Computed values

| Crystal | Symmetry | Method | Magnetic anisotropy constant K [MJ/m³] | Magnetocrystalline anisotropy energy [meV per magnetic atom] |
|---|---|---|---|---|
| C24H24MnN6O4 | P-1 | r2SCAN + spin-orbit coupling | 0.0070 | 0.023 |
| CrRu6Ga5 | Cmmm | r2SCAN + spin-orbit coupling | 0.22 | 0.22 |